DFT results

compound	case	method	remark	minimum Sn–Sn distance within the cluster [Å]	d_min(W_surf) [Å]	net atomic charge summed over the cluster, Bader method [e]	cluster-projected net spin moment, Hirshfeld scheme [μ_B]	cluster–substrate binding energy excluding the relaxation of the detached cluster (positive = bound) [eV]
Sn_6 supported on bare W₂N(001) with the tetragonal β-Mo₂N structure	lowest heaped or upright form	PBEsol	the surface is metastable, as it has a lower form	2.78	2.81	-0.34	0.0	15.32